| Crystal | Space group | Theory | Volume [Å³/atom] |
|---|---|---|---|
| AlFe2Nb | #123 | hybrid DFT (HSE06) | 13 |